Computed values

* Zn2SnO4 (P4122), with 12.5% of Zn replaced by Ti (3.1 × 10^21 cm^-3), ordered array of neutral impurities, 6 nearest-neighbor O, pure host's r2SCAN lattice, spin-orbit coupling neglected: r²SCAN (remark: not checked against measurements; the valence band edge is ill-defined) average position of the lowest majority-spin Ti d state in the conduction band above E_VBM 2.89 eV, lower band edge of the lowest majority-channel Ti d resonance in the conduction band with respect to the VBM 2.69 eV, E_top(lowest majority-spin Ti d, CB) − E_VBM 3.06 eV, filling fraction of the lowest majority-spin Ti d level resonant with the conduction band 100 %, share on Ti of the lowest majority-spin Ti d level in the conduction band 82 %
* Rh (Fm-3m), cleavage through a sheet of Os on Rh sites in the (111) plane, 4.0 Os per nm² or 1 per 4 primitive cells of the plane, neutral cell, cut between atomic planes 2.19 Å apart: r2SCAN+rVV10 on r2SCAN geometries (remark: not checked against measurements; r2SCAN probably overstates the clean faces' magnetism) change in rigid work of separation per Os atom relative to the pure crystal 0.50 eV, maximum traction under rigid separation (estimated at the r2SCAN peak-traction opening) 39.8 GPa, estimated change in peak cohesive stress (σ_max − σ_max,pure)/σ_max,pure at the r2SCAN peak-traction opening 7.3 %
* amorphous 2:1:3 indium-gallium-zinc oxide, In atom (bonded to 6 O; to 5 O without the defect; 3.06 Å from the defect) at an O vacancy (charge +2; the missing O was bonded to 2 In and 1 Zn; nearest metals Zn at 2.4 Å, Zn at 2.6 Å, In at 2.7 Å, In at 3.0 Å and In at 3.1 Å): r²SCAN (remark: such values missed their lab check, which had only other elements; a learned potential made the glass) ¹¹⁵In nuclear quadrupole coupling constant (C_Q) 380 MHz, electric field gradient asymmetry parameter 0.49
* hexagonal La2O3, substitutional Hf on the La site complexed with a missing O atom, charge 0, spin 1/2, on the O site with 4 La at a mean 2.39 Å, about Cs symmetry, nucleus: O with 1 Hf at 2.04 Å and 3 La at 2.38 to 2.47 Å, 2.45 Å from the atom with the most spin, mean of 2 alike: r2SCAN on HSE06 geometries (remark: this charge is never the stable one) Voronoi atomic spin population ρ 0.044 electrons